1. ordered AlAs0.2Sb0.8 [I-4]: PET-OMat-S+D3(BJ) (machine-learned potential) elastic constant C44 40.72 GPa, Poisson's ratio (Hill average) 0.272, Vickers hardness (empirical estimate) 4.639 GPa, longitudinal speed of sound in a polycrystal 4.848 km/s, transverse speed of sound in a polycrystal 2.712 km/s, elastic Debye temperature 297.0 K
2. LiNaTe [F-43m]: SevenNet-0 (machine-learned potential) (remark: without LO-TO splitting) highest zone-center phonon frequency 199 cm⁻¹
3. ISeY [Pmmn], at the lattice parameters of YSI: HSE06+D3 lowest optical phonon at the zone centre (negative if imaginary) 37.17 cm⁻¹
4. AuCdCs2I [P4/nmm]: PBEsol+D3 density of states within about 0.2 eV of the Fermi level 0.287 states/eV per atom
5. Ir3Mg2Zn3 [Amm2]: DFT (r2SCAN) electron-phonon coupling constant λ 0.268, electrons' mean free path at 300 K 11.21 nm
6. BeZn3Te4 [P3m1]: DFT-PBEsol volume 26.4 Å³ per atom
7. LiAgS [F-43m]: TASK hole mass (harmonic mean over directions) 0.391 m_e
8. BaH2Pd [R-3m]: rSCAN theoretical band gap 1.18 eV
9. GeHfIrLi [F-43m]: DFT (LDA) hole mass (harmonic mean over directions) 0.615 m_e, shear modulus (Hill average) 78.66 GPa, Young's modulus (Hill average) 205.7 GPa, elastic constant C11 238.6 GPa, elastic constant C12 147.6 GPa
10. Ag2HgS3SeSn [Cm], -2% [010] uniaxial strain: hybrid DFT (HSE06) volume 25.5 Å³ per atom
11. Bi2FeLa6Ru [R3m]: MS-B86bl (remark: doubtful) volume 30.7 Å³ per atom
12. CuNbRh [I4mm]: PET-OMat-S (machine-learned potential) lowest optical phonon at the zone centre (negative if imaginary) 154.2 cm⁻¹
13. Fe6Co4NiPd [C2/m]: DFT-PBEsol lowest optical phonon at the zone centre (negative if imaginary) -87.16 cm⁻¹
14. NaRb5S2Te [P4/mmm]: DFT-PBEsol volume 48.2 Å³ per atom
15. BeCd4S5 [I-4], at 2 GPa: DFT (r2SCAN) static dielectric constant 8.8
16. Fe2AlGa3O8 [R-3m]: DFT (r2SCAN) (remark: not the ground state; doubtful: the run may have ended in a false, metastable or unconverged electronic or spin state) lowest optical phonon at the zone centre (negative if imaginary) -348.1 cm⁻¹
17. ZrAuCl6 [P-1], -3% biaxial strain in the (010) plane, other dimensions held: HSE06+D3(BJ) density of states within about 0.2 eV of the Fermi level 0.507 states/eV per atom, energy relative to the unstrained cell 13.17 meV/atom, mean in-plane stress, positive in tension -3.089 GPa
18. CdCl6RhTl [P312], -0.5% (10-10) biaxial strain: hybrid DFT (HSE06) (remark: without LO-TO splitting) highest zone-center phonon frequency 318 cm⁻¹
19. ScZr3Ge2 [P-4m2]: revTPSS theoretical band gap 0.00 eV
20. ordered Ga0.25Al0.75P0.75Sb0.25 [Cm]: DFT-PBEsol transverse speed of sound in a polycrystal 3.409 km/s, elastic Debye temperature 401.2 K
21. OSc2 [P4/nmm]: HSE03 density of states within about 0.2 eV of the Fermi level 0.583 states/eV per atom
22. Cu4HfSc [P4/mmm]: PET-MAD-S 1.6 (machine-learned potential) volume 15.0 Å³ per atom
23. AsNO [P32]: DFT-PBEsol volume 13.2 Å³ per atom
24. FeRuPt2 [P4/mmm]: BEEF-vdW density of states within about 0.4 eV of the Fermi level 1.118 states/eV per atom, spin polarisation near the Fermi level 3.71 %, largest spin moment on one atom 3.067 μB, energy of mixing from FePt and RuPt in the P4/mmm structure 30.53 meV/atom